orthorhombic Mg3MnN3 (Cmcm, #63), neutral missing N atom (5-fold site), 28-atom cell
functional: r2SCAN
mean outward shift of the defect site's first shell of neighbours: 0.071 Å
largest shift of a host atom: 0.250 Å

LaAt3, Br substituting for At (2-fold site) in a sheet, 1 in 24
functional: HISS
ionization energy: 6.37 eV

orthorhombic Ca2AgAl7 (C222, #21), Zn substituting for Al (site 4 of 5), 1 in 21
functional: EV93
density of states within about 0.4 eV of the Fermi level: 0.281 states/eV per atom

orthorhombic PdAg5 (Cmmm, #65), (100)-oriented surface, 4.0 Å film
functional: vdW-DF2
remark: doubtful
density of states within about 0.2 eV of the Fermi level: 0.310 states/eV per atom

Zr5Mo (P4/mmm), (110) surface, 4.7 Å film
functional: HSE06
computed band gap: 0.00 eV

RaO (P63/mmc)
functional: PBEsol
volume: 21.9 Å³/atom

orthorhombic CaIrGaSn (Cmc2_1, #36), Zn substituting for Sn, 1 in 8
functional: r2SCAN
density of states within about 0.4 eV of the Fermi level: 0.432 states/eV per atom

orthorhombic Mg2CuGa8 (Cmmm, #65), In substituting for Ga (site 1 of 3), 1 in 24
functional: r2SCAN
substitution energy: 0.10 eV

SrAuAs (P-6m2), (11-20) surface, 6.7 Å film
functional: r²SCAN+SOC
remark: doubtful: it includes the strain energy of another functional's geometry
surface energy: 0.86 J/m2

rhombohedral Lu8C3N (R-3m, #166)
functional: HSE06
computed band gap: 0.00 eV

Fe3Ni5 (R3m), (11-20) surface, 6.2 Å film
functional: PET-OMat-S (machine-learned potential)
surface energy: 2.36 J/m2

tetragonal ordered Mg0.2Cd0.4Hg0.4Se (I-4m2, #119), (100)-oriented surface, 8.6 Å film
functional: HSE06
remark: doubtful: it includes the strain energy of another functional's geometry
surface energy: 0.27 J/m2

tetragonal YZrAs (P4/nmm, #129), (100)-oriented surface, 8.1 Å film
functional: MS0
remark: doubtful: it includes the strain energy of another functional's geometry
surface energy: 1.42 J/m2

orthorhombic Ag2SiS3 (Cmc2_1, #36)
functional: LAK
computed smallest direct gap: 2.476 eV

tetragonal Ta6AuSb (P-4m2, #115)
functional: r2SCAN
density of states within about 0.4 eV of the Fermi level: 0.873 states/eV per atom

tetragonal TaAuAg (P4/nmm, #129), (110)-oriented surface, 4.0 Å film
functional: PBEsol
surface energy: 1.77 J/m2

monoclinic CdHg5S2Se2Te2 (C2, #5)
functional: PBE0
remark: doubtful: it includes the strain energy of another functional's geometry
energy of mixing from Cd3SSeTe and Hg3SSeTe in the Imm2 structure: -4.258 meV/atom

monoclinic Mg2La8Ag4ZnCu (P2/m, #10)
functional: r2SCAN
volume: 28.0 Å³/atom

hexagonal MgYAl (P6_3/mmc, #194)
functional: HSE06
computed band gap: 0.00 eV

monoclinic Ga5N2P2Sb (Cm, #8), neutral missing P atom (site 2 of 2), 30-atom cell, from the pure elements
functional: r2SCAN
defect formation energy: 2.87 eV

trigonal Hf3Ta2S3Se7 (P3m1, #156), Cl substituting for Se (site 4 of 7), 1 in 21
functional: rVV10
substitution energy: -0.80 eV

cubic YRhZn4 (F-43m, #216), Sc substituting for Y, 1 in 4
functional: LDA
computed gap between filled and empty levels: 0.185 eV

tetragonal Cs2PbCl2At2 (I4/mmm, #139), (100)-oriented surface, 14.1 Å film
functional: HSE06
ionization energy: 5.53 eV

monoclinic Au3GaSn (P2_1/m, #11), (010)-oriented surface, 8.4 Å film
functional: AM05
density of states within about 0.2 eV of the Fermi level: 0.368 states/eV per atom